Crystal & Symmetry & System & Functional & Remark & Result \\
\hline
dinickel boride (Ni₂B) & I4/mcm & Sb_Ni, 1/16 substitution & DFT-PBEsol & - & D(E) averaged from about 0.4 eV below to about 0.4 eV above EF 0.507 states/eV per atom \\
Co₂PdAl₃ & P4/mmm & V_Pd[0], 24 atoms/cell & DFT-HSE06 & - & D(E) averaged from about 0.4 eV below to about 0.4 eV above EF 0.181 states/eV per atom \\
Mo₄NiCuAl₁₀ & Pmmm & V_Al[0] (next to 8 Al and 4 Mo), 32 atoms/cell & DFT-r2SCAN & - & D(E) averaged from about 0.4 eV below to about 0.4 eV above EF 0.490 states/eV per atom; spin polarisation near the Fermi level -38.44 %; total magnetic moment per cell 3.599 Bohr magnetons; largest on-site spin moment 0.892 Bohr magnetons \\
La₂Pt₃AuAl₄ & P-4m2 & V_Au[0], 40 atoms/cell & r2SCAN+SOC & - & D(E) averaged from about 0.4 eV below to about 0.4 eV above EF 0.619 states/eV per atom \\
Zr₄AuSnC₂ & P-6m2 & Pt_Au, 1/4 substitution & DFT-PBEsol & - & D(E) averaged from about 0.4 eV below to about 0.4 eV above EF 0.511 states/eV per atom \\
V₃AlC₂ & P6₃/mmc & N_C, 1/16 substitution & DFT-PBEsol & - & D(E) averaged from about 0.4 eV below to about 0.4 eV above EF 0.511 states/eV per atom \\
YRhPt & Imma & Rh_Pt[0], 36 atoms/cell & DFT-HSE06 & - & D(E) averaged from about 0.4 eV below to about 0.4 eV above EF 0.603 states/eV per atom \\
CaMnSb₂ & P4/nmm & - & r2SCAN+rVV10 & not the ground state; doubtful & D(E) averaged from about 0.4 eV below to about 0.4 eV above EF 0.467 states/eV per atom \\